Computed values

1. the aqueous half-reaction [CuO(H2O)4]⁺ + H2O + H⁺ + e⁻ ⇌ [Cu(OH)(H2O)5]⁺: r2SCAN-D4/SMD//B3LYP-D4 with 12 explicit outer waters (remark: the method's mean absolute error on like measurements is 0.30 V) standard half-cell reduction potential versus SHE 2.31 V
2. the aqueous half-reaction [SbCl(OH)5]⁻ + 2 H⁺ + 2 e⁻ ⇌ [SbCl(OH)3]⁻ + 2 H2O: ωB97M-V/SMD//B3LYP-D4 with 12 explicit outer waters plus a DLPNO-CCSD(T) correction found without them (remark: the method's mean absolute error on like measurements is 0.09 V) standard half-cell reduction potential versus SHE 0.55 V